Simulation summary

| Compound | Space group | System | Theory | H–As bond length at the defect (64-site supercell, single k-point) [Å] |
|---|---|---|---|---|
| cubic BAs | - | hydrogen–arsenic complex (H_i–As_B), charge 0, C3v symmetry | RPBE at r2SCAN's lattice | 1.616 |
| zinc-blende GaAs | F-43m | As on Ga's site next to interstitial H, charge -1, C3v symmetry | HSE06 at r2SCAN's lattice | 1.576 |